Computed values

With rMS-RPBEl, we obtain for ordered SrS0.25Te0.625Se0.125 (space group Immm) (remark: doubtful: it includes the strain energy of another functional's geometry) an energy of mixing from Sr4SSe3 and Sr4STe3 in the Cmmm structure of 20.09 meV/atom.
Calculations on ordered SrS0.25Te0.5Se0.25 (space group Cmmm) with DFT-HSE06 yield an energy of mixing from Sr4SSe3 and Sr4STe3 in the Cmmm structure of 39.97 meV/atom.